Simulation summary

## InGaZnO4 (amorphous, quench rate = 3 K/ps), O atom (neighbours Ga at 1.88 Å (which has 4 O), Ga at 1.92 Å (3 O), Zn at 1.98 Å (4 O), Zn at 2.19 Å (4 O); 2.12 Å from the defect) at an O vacancy (charge 0; the missing O was bonded to 1 In, 1 Ga and 1 Zn; nearest metals Ga at 1.5 Å, Zn at 1.8 Å, In at 1.8 Å, In at 3.4 Å and Zn at 3.4 Å)
HSE06 on r2SCAN geometries results
remark: such values missed their lab check; a learned potential made the glass
NQCC C_Q for ¹⁷O: 3.07 MHz
η (EFG): 0.40